| compound | method | remark | result |
|---|---|---|---|
| gas-phase reaction GeH(NMe2)3 → GeH(NMe2)2 + NMe2 | PBE0-D3(BJ) | not checked against measurements | reaction enthalpy for bond cleavage at 298 K 287.6 kJ/mol; entropy of reaction at 298 K and 1 bar 206 J/(mol K) |
| gas-phase reaction IrCp(CO)(PF3) → IrCp(CO) + PF3 | ωB97M(2)//PBE0-D3(BJ) | not checked against measurements; a ground state's spin is unsure | reaction enthalpy for bond cleavage at 298 K 304.7 kJ/mol |
| gas-phase reaction Zr(OMe)4(NHMe2) → Zr(OMe)4 + HNMe2 | r²SCAN-D4//PBE0-D3(BJ) | not checked against measurements | reaction enthalpy for bond cleavage at 298 K 68.5 kJ/mol |
| the gas-phase reaction GeCl3(OH) → GeCl2(OH) + Cl | PBE0-D3(BJ) | - | reaction enthalpy for bond cleavage at 298 K 371.7 kJ/mol; entropy of reaction at 298 K and 1 bar 142 J/(mol K) |